Calculated properties

RPBE//rev-vdW-DF2 run on dissociation of adsorbed CH₂CH into adsorbed CH₂C and H on Rh(111) (remark: not checked against measurements) finished: reaction energy for separately adsorbed reactants and products = -0.45 eV
rev-vdW-DF2 run on dissociation of adsorbed CH₄ into adsorbed CH₃ and H on Mo(321) (remark: not checked against measurements) finished: reaction energy for separately adsorbed reactants and products = -0.89 eV
r2SCAN+rVV10//rev-vdW-DF2 run on surface decomposition of SiHOH* to SiOH* + H* on the Si termination of tetragonal-phase WSi₂(112) (remark: not checked against measurements) finished: reaction energy for separately adsorbed reactants and products = -0.22 eV
r2SCAN+rVV10 run on W (110), bare, reaction HfCp2Me2 → Hf(C5H5)2Me* + Me* (HfCp2Me2 = bis(cyclopentadienyl)dimethylhafnium) at a full inhibitor layer of bis(dimethylamino)dimethylsilane (bound by SiMe2(NMe2)2 → SiC4H12N* + C2H6N*; 1.3 per nm²), 1.48 nm² of surface per supercell (remark: not checked against measurements; the inhibitors move aside, over an unknown barrier) finished: adsorbed-product state energy with respect to the isolated reactants = 0.84 eV
optB88-vdW//rev-vdW-DF2 run on elementary step TiBr₄* + H* ⟶ TiBr₃* + HBr* on Al-terminated γ-phase TiAl(110) (remark: this method puts whole depositions too far uphill) finished: reaction energy for separately adsorbed reactants and products = 2.01 eV
RPBE//rev-vdW-DF2 run on Ir(CH₂CHCH₂)₂ + O → Ir(CH₂CHCH₂)(CH₂CHCH) + OH reaction with all species adsorbed on Ir(211) (remark: this method puts whole depositions too far uphill) finished: reaction energy for separately adsorbed reactants and products = -0.03 eV
rev-vdW-DF2//r2SCAN+rVV10 run on Si₀.₅Ge₀.₅(100)(2×1) with one F per dimer atom, etch step (*Ge)(*Si)SiF2 → the surface without it + SiF2(g) (SiF2 leaving; once the site has reacted with 1 F2), starting site geometry: one Si bound to F (1.59 Å), F (1.59 Å), Si (2.34 Å) and Ge (2.38 Å), cell area: 1.22 nm² (remark: r2SCAN+rVV10 missed its lab check on desorption; one random arrangement of the alloy) finished: net reaction energy after product desorption = 2.51 eV
HSE06-D3(BJ)//r2SCAN+rVV10 run on amorphous HfO₂ with 6.7 OH/nm², reaction O-H* + HfCp(NMe2)3 → O-Hf(C5H5)(NMe2)2* + HNMe2 (HfCp(NMe2)3 = (cyclopentadienyl)tris(dimethylamido)hafnium) at a full inhibitor layer of butanoic acid (bound by nPrCOOH + OH* → C4H7O2* + H2O; 5.0 per nm²), less one molecule per cell,, 1.19 nm² of surface per supercell (remark: not checked against measurements; a surface atom is drawn up, over an unknown barrier; one patch of a glass that a learned potential made) finished: adsorbed-product state energy with respect to the isolated reactants = 0.02 eV, E(separated products) − E(separated reactants) = -0.09 eV
optB88-vdW//rev-vdW-DF2 run on OH* → H* + O* on Al/Rh-terminated RhAl(110) (remark: not checked against measurements) finished: reaction energy for separately adsorbed reactants and products = -0.40 eV
HSE06-D3(BJ)//r2SCAN+rVV10 run on amorphous SiO₂ with 4.1 OH/nm², reaction O-H* + ZrCp(NMe2)3 → O-Zr(C5H5)(NMe2)2* + HNMe2 (with further changes of bonds; ZrCp(NMe2)3 = (cyclopentadienyl)tris(dimethylamido)zirconium), 1.45 nm² of surface per supercell (remark: not checked against measurements; one patch of a glass that a learned potential made; the gaseous product is hardly bound there; the slab has a lower form) finished: adsorbed-product state energy with respect to the isolated reactants = -2.08 eV
r2SCAN+rVV10 run on glassy InGaZnO₄, reaction In-O + H2O → In-OH + H-O of one molecule with one In-O bond, for a single typical 2.19 Å bond, target In 6-fold coordinated by O, leaving O 4-fold by In at 108°, 112° and 139° to the bond (remark: this method missed its lab check on reaction energies; a learned potential made the glass; other bonds change too; the search is unsure in glasses with a metal; the attacked bond doesn't fully break) finished: energy change on reaction, starting from the free gas and the gas-free glass (negative when favoured) = 0.52 eV
optB88-vdW//rev-vdW-DF2 run on surface dissociation step CHNH* + * → HCN* + H* on Al/Ni-terminated NiAl(110) (remark: not checked against measurements) finished: reaction energy for separately adsorbed reactants and products = 0.22 eV
r2SCAN+rVV10 run on amorphous Si₃N₄ with 4.3 NH₂ and 4.3 NH per 100 Å² of surface, reaction N-H* + Si2Cl6 → N-Si(SiCl3)Cl2* + HCl, 1.16 nm² of surface per supercell (remark: not checked against measurements; its edge-sharing tetrahedra may be unusually reactive; one patch of a glass that a learned potential made; the slab has a lower form) finished: E(separated products) − E(separated reactants) = -0.32 eV
rev-vdW-DF2//r2SCAN+rVV10 run on bare TiN(100) surface, reaction Ru(EtCp)2 → C14H17Ru* + H* (by C-H scission, on the surface's metal atoms; Ru(EtCp)2 = bis(ethylcyclopentadienyl)ruthenium) at a full inhibitor layer of trimethoxy(phenyl)silane (bound by SiPh(OMe)3 → SiC8H11O2* + CH3O*; 1.1 per nm²), less one molecule per cell,, 1.78 nm² of surface per supercell (remark: not checked against measurements; other bonds change too) finished: adsorbed-product state energy with respect to the isolated reactants = -0.07 eV
rev-vdW-DF2 run on the reaction CH3* → CH2* + H* on Mo/N-terminated β-Mo2N(001) (remark: not checked against measurements) finished: reaction energy for separately adsorbed reactants and products = -0.22 eV
RPBE//rev-vdW-DF2 run on surface dissociation step AlClI₂* + * → AlI₂* + Cl* on Al/Co-terminated CoAl(110) (remark: this method puts whole depositions too far uphill; an adsorbate has partly split; a bond is so stretched that an adsorbate may be little more than its pieces) finished: reaction energy for separately adsorbed reactants and products = 0.11 eV
r2SCAN+rVV10//rev-vdW-DF2 run on *Si₃H₈ → *SiH₃SiH₂ + *SiH₃ on NiSi(111) (Ni/Si-terminated, Si precoverage 2.6 nm⁻²), slab area 1.16 × 10⁻¹⁴ cm² per cell (remark: not checked against measurements) finished: reaction energy for separately adsorbed reactants and products = -1.15 eV
rev-vdW-DF2 run on the reaction Ru(CH2CHCHCH2)(PhEt)* + O* → Ru(PhEt)* + CH2CHCHCH2O* on Ru(10-15), PhEt: ethylbenzene (remark: this method puts whole depositions too far uphill) finished: reaction energy for separately adsorbed reactants and products = -0.76 eV
rev-vdW-DF2 run on HI_ads → H_ads + I_ads on Mo₃Si(110), Si-terminated (remark: not checked against measurements) finished: reaction energy for separately adsorbed reactants and products = -0.98 eV
rev-vdW-DF2//r2SCAN+rVV10 run on amorphous WO₃ surface bearing 4.1 OH groups per square nanometer, a model of the native oxide on W metal, reaction Hf(NMe2)4 → HfC8H24N4(H2)* (in which the surface's O-H bond parts, with what it took from the surface in brackets; Hf(NMe2)4 = tetrakis(dimethylamido)hafnium) at a full inhibitor layer of (dimethylamino)trimethylsilane (bound by SiMe3(NMe2) + H* → SiC3H9* + C2H7N; 2.7 per nm²), less one molecule per cell,, 1.46 nm² of surface per supercell (remark: not checked against measurements; one patch of a glass that a learned potential made) finished: adsorbed-product state energy with respect to the isolated reactants = -0.32 eV
optB88-vdW//rev-vdW-DF2 run on surface decomposition of CH₃C(CH₂)(CH₃)N* to CH₃C(CH₂)CH₃* + N* on the Si termination of tetragonal-phase MoSi₂(112) (remark: not checked against measurements; the surface itself rearranges) finished: reaction energy for separately adsorbed reactants and products = 0.14 eV
rev-vdW-DF2 run on the reaction Al(CH3)F* → AlF* + CH3* on Al-terminated Al3Ti(110) (remark: this method puts whole depositions too far uphill) finished: reaction energy for separately adsorbed reactants and products = 0.65 eV
rev-vdW-DF2//r2SCAN+rVV10 run on clean C54-TiSi₂(001), reaction MoO2Cl2 → MoO2Cl* + Cl*, 1.57 nm² of surface per supercell (remark: not checked against measurements; other bonds change too; the slab has a lower form) finished: adsorbed-product state energy with respect to the isolated reactants = -5.14 eV
PBE0-D3(BJ) on r2SCAN+rVV10 geometries run on glassy TiO₂, reaction Ti-O + NH3 → Ti-NH2 + H-O of one molecule with one Ti-O bond, one site picked for a low-lying product, d(Ti–O) = 1.79 Å, ∠Ti–O–Ti = 138°, attacked Ti bound to 5 O, leaving O to 2 Ti (remark: the same calculation in r2SCAN+rVV10 missed its lab check on reaction energies; a learned potential made the glass; other bonds change too; the search is unsure in glasses with a metal; the attacked bond doesn't fully break) finished: energy change on reaction, starting from the free gas and the gas-free glass (negative when favoured) = -0.41 eV
r2SCAN+rVV10 run on RuAl(110) with 4.0 F per nm² on its terrace, etch step *AlF2 + *F → AlF3(g) (the Al is an adatom, and takes F from the terrace), 1.00 nm² cell (remark: not checked against measurements; r2SCAN+rVV10's magnetism here may be an artefact) finished: net reaction energy after product desorption = 1.70 eV, ΔE_rxn (to adsorbed products) = -0.09 eV, desorption energy (E_des) of the gas-phase product = 1.79 eV
r2SCAN on r2SCAN+rVV10 geometries run on organosilicate glass (SiCOH) with 25% of the bridging O atoms replaced by CH₂ (Si₃₂C₁₆O₄₈H₃₂ supercell), reaction Si-O + HF → Si-F + H-O of one molecule with one Si-O bond, lowest obtained in a survey of bonds of the same type (remark: the same calculation in r2SCAN+rVV10 missed its lab check on reaction energies; the glass is a bond-switching model) finished: energy change on reaction, starting from the free gas and the gas-free glass (negative when favoured) = -0.51 eV
HSE06-D3(BJ)//r2SCAN+rVV10 with a CCSD(T) cluster correction run on Si(100)-(2×1):H with one H on each dimer atom, etch step (*Si)2SiCl2 + Cl(g) → (*Si)SiCl3 + *Si• (Cl• breaking the Si-Si back bond; once the site has reacted with 1 HCl), periodic surface cell, 1.18 nm² in area (remark: not checked against measurements; the path was followed in a higher electronic state; without the halogen atom's spin-orbit coupling) finished: ΔE from the separated reactants to the product = -1.74 eV
r2SCAN+rVV10 run on β-Ga₂O₃(010), hydroxylated, terminal OH 5.8 nm⁻², bridging OH 5.8 nm⁻², reaction O-H* + Hf(NMe2)4 → O-Hf(NMe2)3* + HNMe2 (first ligand exchange), slab model with a 1.37 nm² lateral cell (remark: not checked against measurements; other bonds change too) finished: E(separated products) − E(separated reactants) = -1.67 eV, reaction energy excluding product desorption (separated reactants to adsorbed products) = -2.63 eV, E_des of the gaseous product = 0.96 eV
optB88-vdW//rev-vdW-DF2 run on cyclo[C(CH₂CH₃)(SiH₂)CHCHCHCH](a) → cyclo[C(CH₂CH₃)(SiH)CHCHCHCH](a) + H(a) step on a NiSi₂(111) slab with Si termination (remark: not checked against measurements) finished: reaction energy for separately adsorbed reactants and products = -0.24 eV
r2SCAN on r2SCAN+rVV10 geometries run on amorphous SiOₓ with x = 1.5 (modelled as Si44O66), reaction Si-Si + NH3 → Si-NH2 + H-Si of one molecule with one Si-Si bond, at one 2.34 Å bond picked as typical, with the attacked Si bonded to 2 O and 2 Si, and the leaving Si to 4 Si at angles of 96°, 97° and 104° to the bond (remark: the same calculation in r2SCAN+rVV10 missed its lab check on reaction energies; the glass is a bond-switching model) finished: energy change on reaction, starting from the free gas and the gas-free glass (negative when favoured) = 0.82 eV
optB88-vdW//rev-vdW-DF2 run on splitting of chemisorbed CHOH into adsorbed HCO and a hydrogen adatom on Si-terminated CoSi₂(111) (remark: not checked against measurements) finished: reaction energy for separately adsorbed reactants and products = -0.48 eV
r2SCAN+rVV10 run on silicon-rich hydrogenated amorphous silicon nitride (SiN:H) with 13% H (modelled as Si52N56H16), reaction Si-Si + H2O → Si-OH + H-Si of one molecule with one Si-Si bond, at one 2.26 Å bond picked for a low transition state, with the attacked Si bonded to 3 N and 1 Si, and the leaving Si to 3 N and 1 Si at angles of 96°, 109° and 122° to the bond (remark: this method missed its lab check on reaction energies; the glass is a bond-switching model) finished: energy change on reaction, starting from the free gas and the gas-free glass (negative when favoured) = -1.32 eV